DFT results

We ran DFT (PBEsol) on cubic LiCa$_{4}$B$_{3}$N$_{6}$ [Im-3m] and found that its calculated band gap is 2.16 eV. We ran HSE06 hybrid DFT on rhombohedral BaAgBr$_{6}$ [R-3m] and found that its calculated band gap is 0.00 eV.